Calculated properties

When tetragonal silver cadmium iodide in I-42m, no. 121 (+2.4% biaxial strain in the (100) plane) is calculated with PBEsol (remark: without LO-TO splitting), the highest Γ-point phonon frequency is 142 cm⁻¹.

When CdI2-type VI2 in P-3m1 (-3% uniaxial strain along [1-100]) is calculated with rVV10 (remark: without LO-TO splitting), the highest Γ-point phonon frequency is 195 cm⁻¹.

When hexagonal ZnPtSr in P6_3/mmc, no. 194 is calculated with r²SCAN (remark: without LO-TO splitting), the highest Γ-point phonon frequency is 196 cm⁻¹.

We ran r²SCAN+D3(BJ) on triclinic NbS2F2 in P-1, no. 2 (remark: without LO-TO splitting) and found that its highest Γ-point phonon frequency is 595 cm⁻¹.